Calculated properties

Formula & Symmetry & Method & Formation energy [eV atom⁻¹] \\
\hline
FeRu3Al4 & Im-3m, cubic & r2SCAN & -0.62 \\
CaSb3S3Br5 & Pm, monoclinic & r2SCAN+rVV10 & -0.91 \\
NaTaSe2 & R3m, rhombohedral & r2SCAN+rVV10 & -1.10 \\
K2Cd3Te4 & C2/c, monoclinic & r2SCAN+rVV10 & -0.79 \\